{"compound": "Ni4K3F12", "space_group": "Im-3m, cubic", "method": "r2SCAN", "ΔHf [eV/atom]": -2.5}
{"compound": "Tl5Mg4Tm", "space_group": "P4/m, tetragonal", "method": "r2SCAN", "ΔHf [eV/atom]": -0.1}
{"compound": "AlCs3O3", "space_group": "P2_1/c, monoclinic", "method": "r2SCAN", "ΔHf [eV/atom]": -2.1}
{"compound": "Nb2TiZrS8", "space_group": "C2/m, monoclinic", "method": "r2SCAN", "ΔHf [eV/atom]": -1.4}
{"compound": "CeCl2F", "space_group": "C2/c, monoclinic", "method": "r2SCAN", "ΔHf [eV/atom]": -3.3}
{"compound": "K4ThO4", "space_group": "C2/m", "method": "r2SCAN", "ΔHf [eV/atom]": -2.2}
{"compound": "manganese dioxide", "space_group": "Cmcm, orthorhombic", "method": "r²SCAN+U", "ΔHf [eV/atom]": -1.6, "measured": "MnO2 (phase not stated): formation enthalpy = -520.1 kJ/mol (298 K)"}
{"compound": "Be2Pt3Zr4Si3", "space_group": "Pm, monoclinic", "method": "r2SCAN", "ΔHf [eV/atom]": -1.0}
{"compound": "Li3LuP2", "space_group": "P-3m1", "method": "r2SCAN", "ΔHf [eV/atom]": -1.1}
{"compound": "Si2H5Cl2", "space_group": "P1, triclinic", "method": "r²SCAN+D4", "ΔHf [eV/atom]": -0.3}
{"compound": "Hf5Lu2O13", "space_group": "P1, triclinic", "method": "HSE06", "ΔHf [eV/atom]": -3.6}
{"compound": "AlNi2CaO6", "space_group": "Ama2, orthorhombic", "method": "r²SCAN+rVV10", "ΔHf [eV/atom]": -2.1}
{"compound": "Cu4VSeCl6", "space_group": "F-43m", "method": "r²SCAN+U", "ΔHf [eV/atom]": -0.8}
{"compound": "Mg3As2Cl12", "space_group": "P3, trigonal", "method": "r²SCAN+rVV10", "ΔHf [eV/atom]": -1.6}
{"compound": "Zn5Cu2Pt", "space_group": "I4/mmm, tetragonal", "method": "r2SCAN", "ΔHf [eV/atom]": -0.3}
{"compound": "Au2La3RbO6", "space_group": "R-3m, rhombohedral", "method": "HSE06", "ΔHf [eV/atom]": -2.4}